Formula; Space group; System; Method; Result
Mg3Ir2Ag; P4/mmm; (110) surface, 11.2 Å film; r²SCAN; "average nearest-neighbour interatomic distance 2.675 Å; extent of the slab's atomic coordinates along the surface normal 9.238 Å; min. internuclear distance 2.620 Å"
strontium ruthenium iridium silicide (SrRuIrSi2); I-4m2; -; DFT-LDA; density of electronic states g(E) within roughly 0.4 eV on either side of the Fermi level 0.405 states/eV per atom
intermetallic ZrBi; P4/nmm; -; GGA-PBEsol; density of electronic states g(E) within roughly 0.4 eV on either side of the Fermi level 0.592 states/eV per atom
titanium copper gallium nitride (Ti4CuGaN2); P-6m2; -; HSE; density of electronic states g(E) within roughly 0.4 eV on either side of the Fermi level 0.365 states/eV per atom